Calculated properties

[r2SCAN+rVV10] K3 Sb2 Sc1 Se6 (space group C2/m, No. 12): per-atom electron population of the occupied K(3p) states = 6.0, potassium 3p band centre (filled states only, valence band top at zero) = -13.93 eV, per-atom electron population of the occupied Sc(3d) states = 1.6, per-atom electron population of the occupied Sb(5s) states = 1.9, antimony 5s band centre (filled states only, valence band top at zero) = -8.02 eV, per-atom electron population of the occupied Sb(5p) states = 2.3